Computed values

Q: What does r2SCAN+U give for CdCrF6 (space group R-3)?
A: The rms displacement along one axis at 298 K (Cd) is 0.144 Å, the rms displacement along one axis at 298 K (Cr) is 0.126 Å and the rms displacement along one axis at 298 K (F) is 0.162 Å.

Task: estimate the r²SCAN result for cubic Co2NbSn.
Answer: rms displacement along one axis at 298 K (Co) 0.072 Å, rms displacement along one axis at 298 K (Nb) 0.062 Å and rms displacement along one axis at 298 K (Sn) 0.064 Å